DFT results

| Compound | Symmetry | Case | Method | Softest optical mode frequency at q = 0 (negative if unstable) [cm^-1] |
|---|---|---|---|---|
| AgPt$_2$Ti | I4/mmm | - | HSEsol | 123.5 |
| Al$_4$Ir$_2$Ti | R$\bar{3}$m | - | DFT (PBEsol) | 84.99 |
| Nb6C2ON3 | Cm | -2.4% biaxial strain in the (001) plane | r2SCAN meta-GGA | 188.4 |
| MnRhSnTi | F$\bar{4}$3m | - | DFT-LDA | 214.6 |
| Bi$_2$S$_3$Sb$_2$ | R$\bar{3}$m | - | r2SCAN+D3(BJ) | 27.49 |
| ordered Cd$_{0.2}$Zn$_{0.8}$O | R3m | - | r2SCAN meta-GGA | 36.65 |
| CuSr$_2$Zn | R3m | +3.6% [11$\bar{2}$0] uniaxial strain, lateral dimensions fixed | DFT (PBEsol) | 65.45 |
| CdSeTe$_4$Zn$_4$ | R3m | (10$\bar{1}$0) in-plane biaxial strain of -1.2% | Stillinger-Weber (force field) | 34.05 |